First-principles data

Crystal  System  Functional  Remark  ⁷¹Ga C_Q [MHz]
amorphous InGaZnO4 cooled from the melt at 3 K/ps  Ga atom (bonded to 4 O; 2.47 Å from the defect) at an O vacancy holding one H (charge -1; as H on metal; the missing O was bonded to 3 In; nearest metals In at 1.9 Å, In at 1.9 Å, In at 2.0 Å, Zn at 2.9 Å and Ga at 3.5 Å)  HSE06 on r2SCAN geometries  such values missed their lab check; a learned potential made the glass; metals trap two of the electrons, and in HSE06 such forms are almost never as stable as charge +1; includes a lasting rearrangement of the glass  27.8